Formula & Space group & Case & Theory & Substitutional energy [eV] \\
\hline
IrNiGe2Si2 & R-3m & As substituting for Ge, 1 in 8 & HSE06 & 0.00 \\
Li2InGaS4 & I-4 & Ge substituting for In, 1 in 4 & r2SCAN+D3(BJ)-ATM & 2.13 \\